Q: What does r²SCAN + SOC give for conduction electrons in YCuS₂ [Pnma]?
A: The S at carrier concentration 1e+18 cm⁻³ and T = 900 K is -739 uV/K, the S at carrier concentration 1e+19 cm⁻³ and T = 900 K is -541 uV/K, the S at carrier concentration 1e+20 cm⁻³ and T = 900 K is -344 uV/K and the S at carrier concentration 1e+21 cm⁻³ and T = 900 K is -159 uV/K.

Task: estimate the r²SCAN + SOC result for conduction electrons in suredaite (PbSnS₃) (remark: The undoped crystal's own electrons and holes change the coefficient by 10 μV/K or more up to 10¹⁸ per cm³ at 900 K, and the second set's often at heavier doping and lower temperature too. Those values hang on the gap, and on giving electrons and holes the same relaxation time. r2SCAN usually makes a gap too narrow. HSE06 gives these bands a gap of 1.56 eV).
Answer: S at carrier concentration 1e+18 cm⁻³ and T = 900 K -683 uV/K, S at carrier concentration 1e+19 cm⁻³ and T = 900 K -510 uV/K, S at carrier concentration 1e+20 cm⁻³ and T = 900 K -313 uV/K and S at carrier concentration 1e+21 cm⁻³ and T = 900 K -120 uV/K

Q: What does HSE06 + SOC give for free holes in half-Heusler ScNiBi?
A: The S at carrier concentration 1e+18 cm⁻³ and T = 900 K is -12 uV/K, the S at carrier concentration 1e+19 cm⁻³ and T = 900 K is 10 uV/K, the S at carrier concentration 1e+20 cm⁻³ and T = 900 K is 132 uV/K and the S at carrier concentration 1e+21 cm⁻³ and T = 900 K is 69 uV/K.

Q: What does r²SCAN + SOC give for conduction electrons in dithallium oxide [R-3m] (remark: The undoped crystal's own electrons and holes change the coefficient by 10 μV/K or more up to 10¹⁸ per cm³ at 600 K and up to 10¹⁹ at 900 K, and the second set's often at heavier doping and lower temperature too. Those values hang on the gap, and on giving electrons and holes the same relaxation time. r2SCAN usually makes a gap too narrow. HSE06 gives these bands a gap of 0.89 eV)?
A: The S at carrier concentration 1e+18 cm⁻³ and T = 900 K is -226 uV/K, the S at carrier concentration 1e+19 cm⁻³ and T = 900 K is -366 uV/K, the S at carrier concentration 1e+20 cm⁻³ and T = 900 K is -223 uV/K and the S at carrier concentration 1e+21 cm⁻³ and T = 900 K is -84 uV/K.

Task: estimate the HSE06 + SOC result for electrons in WMo2Se6 [P3m1].
Answer: S at carrier concentration 1e+18 cm⁻³ and T = 900 K -734 uV/K, S at carrier concentration 1e+19 cm⁻³ and T = 900 K -541 uV/K, S at carrier concentration 1e+20 cm⁻³ and T = 900 K -344 uV/K and S at carrier concentration 1e+21 cm⁻³ and T = 900 K -158 uV/K

Task: estimate the r²SCAN + SOC result for conduction electrons in scheelite-type barium tungsten oxide.
Answer: S at carrier concentration 1e+18 cm⁻³ and T = 900 K -831 uV/K, S at carrier concentration 1e+19 cm⁻³ and T = 900 K -632 uV/K, S at carrier concentration 1e+20 cm⁻³ and T = 900 K -434 uV/K and S at carrier concentration 1e+21 cm⁻³ and T = 900 K -236 uV/K

Task: estimate the HSE06 + SOC result for free holes in lithium borofluoride [P3₁21] (remark: The holes are so heavy that they may hop rather than move in bands, which the calculation assumes).
Answer: S at carrier concentration 1e+18 cm⁻³ and T = 900 K 970 uV/K, S at carrier concentration 1e+19 cm⁻³ and T = 900 K 771 uV/K, S at carrier concentration 1e+20 cm⁻³ and T = 900 K 573 uV/K and S at carrier concentration 1e+21 cm⁻³ and T = 900 K 374 uV/K

Task: estimate the r²SCAN + SOC result for electrons in C2H6N4NaO4P [C2/c].
Answer: S at carrier concentration 1e+18 cm⁻³ and T = 900 K -705 uV/K, S at carrier concentration 1e+19 cm⁻³ and T = 900 K -507 uV/K, S at carrier concentration 1e+20 cm⁻³ and T = 900 K -310 uV/K and S at carrier concentration 1e+21 cm⁻³ and T = 900 K -121 uV/K

Task: estimate the HSE06 + SOC result for free holes in AgSnVO₅ [C2/c] (remark: The holes are so heavy that they may hop rather than move in bands, which the calculation assumes).
Answer: S at carrier concentration 1e+18 cm⁻³ and T = 900 K 818 uV/K, S at carrier concentration 1e+19 cm⁻³ and T = 900 K 619 uV/K, S at carrier concentration 1e+20 cm⁻³ and T = 900 K 421 uV/K and S at carrier concentration 1e+21 cm⁻³ and T = 900 K 219 uV/K

Q: What does r²SCAN + SOC give for conduction electrons in PuBr3-type neodymium tribromide?
A: The S at carrier concentration 1e+18 cm⁻³ and T = 900 K is -649 uV/K, the S at carrier concentration 1e+19 cm⁻³ and T = 900 K is -451 uV/K, the S at carrier concentration 1e+20 cm⁻³ and T = 900 K is -257 uV/K and the S at carrier concentration 1e+21 cm⁻³ and T = 900 K is -97 uV/K.

Task: estimate the r²SCAN + SOC result for conduction electrons in K₄ZnP₂ [R-3m].
Answer: S at carrier concentration 1e+18 cm⁻³ and T = 900 K -487 uV/K, S at carrier concentration 1e+19 cm⁻³ and T = 900 K -292 uV/K and S at carrier concentration 1e+20 cm⁻³ and T = 900 K -125 uV/K

Q: What does r²SCAN + SOC give for conduction electrons in Y₆TeO₁₂ [R-3]?
A: The S at carrier concentration 1e+18 cm⁻³ and T = 900 K is -631 uV/K, the S at carrier concentration 1e+19 cm⁻³ and T = 900 K is -433 uV/K, the S at carrier concentration 1e+20 cm⁻³ and T = 900 K is -242 uV/K and the S at carrier concentration 1e+21 cm⁻³ and T = 900 K is -83 uV/K.

Task: estimate the r²SCAN + SOC result for free holes in GaAl₃N₄ [Pmn2₁].
Answer: S at carrier concentration 1e+18 cm⁻³ and T = 900 K 777 uV/K, S at carrier concentration 1e+19 cm⁻³ and T = 900 K 579 uV/K, S at carrier concentration 1e+20 cm⁻³ and T = 900 K 384 uV/K and S at carrier concentration 1e+21 cm⁻³ and T = 900 K 209 uV/K

Q: What does HSE06 give for conduction electrons in zircon terbium orthovanadate?
A: The S at carrier concentration 1e+18 cm⁻³ and T = 900 K is -651 uV/K, the S at carrier concentration 1e+19 cm⁻³ and T = 900 K is -453 uV/K, the S at carrier concentration 1e+20 cm⁻³ and T = 900 K is -259 uV/K and the S at carrier concentration 1e+21 cm⁻³ and T = 900 K is -97 uV/K.

Q: What does HSE06 + SOC give for electrons in Mg3Ti2O7 [Cmc21]?
A: The S at carrier concentration 1e+18 cm⁻³ and T = 900 K is -830 uV/K, the S at carrier concentration 1e+19 cm⁻³ and T = 900 K is -632 uV/K, the S at carrier concentration 1e+20 cm⁻³ and T = 900 K is -434 uV/K and the S at carrier concentration 1e+21 cm⁻³ and T = 900 K is -241 uV/K.

Q: What does r²SCAN + SOC give for holes in Nb3Sb2Te5 [I-43m] (remark: The undoped crystal's own electrons and holes change the coefficient by 10 μV/K or more up to 10¹⁹ per cm³ at 900 K, and the second set's often at heavier doping and lower temperature too. Those values hang on the gap, and on giving electrons and holes the same relaxation time. r2SCAN usually makes a gap too narrow. HSE06 gives these bands a gap of 1.17 eV)?
A: The S at carrier concentration 1e+18 cm⁻³ and T = 900 K is 305 uV/K, the S at carrier concentration 1e+19 cm⁻³ and T = 900 K is 537 uV/K, the S at carrier concentration 1e+20 cm⁻³ and T = 900 K is 357 uV/K and the S at carrier concentration 1e+21 cm⁻³ and T = 900 K is 162 uV/K.